Simulation summary

| Crystal | Case | Functional | Theoretical Eg (direct) [eV] |
|---|---|---|---|
| molybdenum disulphide | 2D slab, -1.6% in-plane uniaxial strain perpendicular to the shortest lattice vector | HSE06@PBE | 2.474 |